First-principles data

Crystal & Space group & System & Theory & Remark & Result \\
\hline
zincblende ZnS(110) surface with one H$_2$S adsorbed per surface Zn atom and 1/3 of the molecules dissociated to SH + H & - & band of the S-H stretch of hydrogen-bonded SH2 bonded to Zn (the higher in wavenumber of 2 such; one mode per cell) at the reacting site after the step S-H* + SiMe3(NMe2) → S-SiMe3* + HNMe2, simulation cell of 1.2 nm² & rev-vdW-DF2 & the product may have lower forms & ω$_{harm}$ 2024 cm^-1 \\
beta-Si3N4 & P63/m & interstitial Rh, charge +1, spin 1, about S6 symmetry, nucleus: N with 3 Si at 1.76 Å and 1 Rh at 2.46 Å, 2.46 Å from the atom with the most spin, mean of 6 alike & PBEsol on HSE06 geometries & - & ¹⁴N isotropic hyperfine coupling constant 7.11 MHz; ¹⁴N anisotropic hyperfine constant b (A∥ = a + 2b) 2.15 MHz; quadrupolar coupling constant C$_Q$ for nitrogen-14 -1.11 MHz; net spin within the atom's Voronoi cell 0.076 electrons \\
zinc blende Al0.67Sc0.33N with P on 4.17% of the anion sites & - & stress-free, one quasi-random Al32Sc16P2N46 cell & PBEsol & not checked against measurements & lattice constant a 4.575 angstrom \\
corundum (Al$_2$O$_3$) & - & carbon dopant on an aluminum site complexed with a zinc dopant on an aluminum site, charge +2, spin 1, about C1 symmetry, nucleus: C with 3 O at 1.28 to 1.30 Å, part of the defect, 2.81 Å from the atom with the most spin & PBEsol on HSE06 geometries & - & ¹³C Fermi contact term a -0.21 MHz; dipolar ¹³C hyperfine coupling constant T (A∥ = a$_{iso}$ + 2T) 0.35 MHz; net spin within the atom's Voronoi cell 0.000 electrons \\
beta-Ga$_2$O$_3$ & - & iron dopant on a gallium site complexed with a sulfur dopant on an oxygen site, charge 0, spin 5/2, on the O site with 3 Ga at a mean 1.91 Å and the Ga site with 6 O at a mean 2.00 Å, about C1 symmetry, nucleus: Fe with 5 O at 1.94 to 2.15 Å and 1 S at 2.31 Å, part of the defect and with the most spin & HSE06 & - & net spin within the atom's Voronoi cell 4.247 electrons; s-orbital spin population in the atom's PAW sphere 0.013 electrons; N$_p$↑ − N$_p$↓ in the atom's PAW sphere 0.020 electrons; integrated d spin density inside the atomic PAW sphere 4.172 electrons \\
a shorted capacitor of polar (Pca21) Hf0.5Zr0.5O2 (001) between O-ended RuO2(100) electrodes & - & 10 cation planes thick, ordered alloy, rutile RuO2 strained to fit the film, abrupt single-domain model, polarization counted from cubic fluorite & TASK on r²SCAN+rVV10 geometries & the same calculation in HSE06 missed its lab check; sensitive to spin & electron injection barrier at the electrode from which the polarization points away 4.15 eV; φ$_{Bn}$ at the interface where P points from the film into the electrode 2.37 eV; E$_F$ − E$_V$ at the interface that the polarisation points away from 1.16 eV; hole Schottky barrier height with polarization pointing toward the interface 2.94 eV \\
tantalum nitride TaN & P-6m2, hexagonal & free-standing (11-20) nanofilm (thickness 2.94 nm), number of atomic layers N = 20 & PBEsol on rescaled r²SCAN geometries & this method missed its lab check on elements' work functions & work function Φ 4.43 eV \\
α-cristobalite SiO$_2$(101) at a hydroxyl coverage of 4.9 nm⁻² (one OH per silanol Si) & - & reaction O-H* + SiI4 → O-SiI3* + HI (first ligand exchange), simulation cell of area 1.63 nm² & RPBE//r²SCAN+rVV10 & r2SCAN+rVV10 missed its lab check on barriers & ΔE‡ relative to the adsorbed reactants 1.23 eV; TS energy relative to isolated reactants 1.55 eV; reverse barrier height measured from the adsorbed product state 1.50 eV; overall E$_a$ (max. rise from any state to a later state, incl. desorption) 1.55 eV \\